[r²SCAN] Au7Ca3Si2 (P2/m): nearest neighbours (Au–Si) = 2.41 Å, nearest neighbours (Au–Au) = 2.72 Å, nearest neighbours (Ca–Au) = 3.09 Å, nearest neighbours (Ca–Si) = 3.09 Å
[r²SCAN] NpNaKO3 (P2_1/m): nearest neighbours (Np–O) = 2.07 Å, nearest neighbours (Na–O) = 2.38 Å, nearest neighbours (K–O) = 2.64 Å
[r²SCAN] Mg3Zn8In (P3m1): nearest neighbours (Zn–Zn) = 2.54 Å, nearest neighbours (Mg–Zn) = 2.98 Å, nearest neighbours (Zn–In) = 3.04 Å
[r²SCAN] AlCu2Ca8 (C2/m): nearest neighbours (Ca–Cu) = 3.01 Å, nearest neighbours (Ca–Al) = 3.28 Å
[r²SCAN] Mg9Ca2Ba (R-3m): nearest neighbours (Mg–Mg) = 3.08 Å, nearest neighbours (Ca–Mg) = 3.62 Å, nearest neighbours (Ba–Mg) = 3.63 Å
[r²SCAN] CuMg2Sc (Cmcm): nearest neighbours (Mg–Cu) = 2.67 Å, nearest neighbours (Sc–Cu) = 2.70 Å
[r2SCAN+rVV10] Cs4HgP2S8 (P-1): nearest neighbours (P–S) = 2.01 Å, nearest neighbours (Hg–S) = 2.35 Å, nearest neighbours (Cs–S) = 3.44 Å
[r2SCAN+rVV10] Ba5Se4Br (Immm): nearest neighbours (Ba–Se) = 3.20 Å, nearest neighbours (Ba–Br) = 3.29 Å